Simulation summary

LAK on r²SCAN geometries predicts that an O atom (bonded to 1 In, 1 Ga and 1 Zn; 2.90 Å from the defect) at interstitial H (charge -1; as H on metal; nearest metals In at 1.8 Å, In at 2.0 Å, In at 3.3 Å, Zn at 3.4 Å and Ga at 3.4 Å) in amorphous InGaZnO4 of low density (5.53 g/cm³) (remark: such values missed their lab check; a learned potential made the glass; usually not the lowest form at this charge; the sign means little, as η is near 1) has a ¹⁷O quadrupolar coupling constant C_Q of -2.53 MHz.